1. bare Ru(0001) versus amorphous SiO2 with 4.1 OH per nm², initial uptake of tricarbonyl(trimethylenemethane)ruthenium after the inhibitor acetylacetone (enol) (100 Pa; a full layer wherever it stays), precursor at 10 Pa: transition-state theory on optB88-vdW//r2SCAN+rVV10 (no better than guessing on published processes) (remark: r2SCAN+rVV10 missed its lab check on sticking probabilities; first steps on ideal surfaces, not a film's selectivity; one patch of a glass that a learned potential made; the reference surface relaxed to a lower form; the slab has a lower form; this approach missed its lab check on selectivity; uptake on Ru(0001) is rough) log10 of the uptake selectivity for Ru(0001) over SiO2 (ratio of rates) at 150 °C -4.6